Simulation summary

* Pt2S2SeTe (Cm), -2% uniaxial strain along [010]: PBE+D3(BJ) mean atomic volume 19.6 Å^3/atom